DFT results

The (001) surface plane of rock salt lanthanum monoantimonide (16.4 Å thin film) was studied in r2SCAN+D4, where its surface energy equals 0.6 J/m2.
Within LDA, a sheet of CrSBr [Pmmn] (2 layers) is found to have an ionization energy of 5.8 eV.
The (110) surface of ZnTe [F-43m] (12.9 Å film) was studied in HSE, where its calculated band gap equals 2.6 eV. In the lab, bulk ZnTe (cubic, F-43m) shows a band gap of 2.26 eV (300 K).
The (11-20) surface plane of NbVN2 [P3m1, trigonal] (9.3 Å thin film) was studied in GGA-PBE, where its surface energy equals 1.4 J/m2.
Within GGA-PBEsol, the (110) surface plane of ReMoS2Te2 [Imm2, orthorhombic] (10.0 Å thin film) is found to have a surface energy of 0.6 J/m2.
Ti3Hf2N5 [C2/m, monoclinic] was studied in GGA-PBEsol, where its density of states within about 0.4 eV of the Fermi level equals 0.393 states/eV per atom.
Within GGA-PBE, TiZrSrBaO6 [Pm, monoclinic] is found to have a density of 5.568 g/cm³, a lattice constant a of 5.778 Å, a lattice constant b of 4.106 Å, a lattice constant c of 5.782 Å, a β of the conventional cell of 90.23 ° and a mean distance from Ti to its 5 nearest neighbours of 1.999 Å.
Within LDA, VNbRu2O8 [Immm, orthorhombic] is found to have a calculated band gap of 0.0 eV.
Within GGA-PBEsol, the (111) surface plane of cuprite-type disilver oxide (5.4 Å thin film) is found to have a calculated band gap of 0.7 eV. In experiments on bulk Ag2O (Pn-3m), the band gap is 1.35 eV (approximate).
Within optB88-vdW, the (010) surface of Ta2O5 [Cmmm] (19.7 Å film) is found to have an ionization energy of 5.7 eV.
The (001) surface plane of CdO (cadmium monoxide) [Fm-3m, cubic] (9.4 Å thin film) was studied in r²SCAN, where its ionization energy equals 5.0 eV.
The (110) surface plane of Al4CoRh2Ru [P4mm, tetragonal] (8.3 Å thin film) was studied in GGA-PBEsol, where its mean distance to the nearest neighbour equals 2.493 Å, its distance between the film's outermost nuclei equals 6.389 Å and its shortest distance between two atoms equals 2.374 Å.
Within PBE+D3(BJ), P substituting for Te in Sb2Se2Te [R3m] (under +3% of biaxial strain in the (0001) plane, 1 in 7) is found to have a calculated gap between filled and empty levels of 0.000 eV.
SiGe3C4 [P-43m, cubic] was studied in WC (remark: doubtful: it includes the strain energy of another functional's geometry), where its energy of mixing from SiC and GeC in the F-43m structure equals 6.389 meV/atom.
The (100) surface plane of RbCsSe [P4/nmm, tetragonal] (5.7 Å thin film) was studied in GGA-PBEsol, where its ionization energy equals 3.0 eV.
Within HSE06@PBE, the neutral point defect V_S in Zn2SSe [P-4m2, tetragonal] (supercell size: 32 atoms) is found to have a calculated widest gap near the Fermi level of 2.476 eV and a calculated gap between filled and empty levels of 2.476 eV.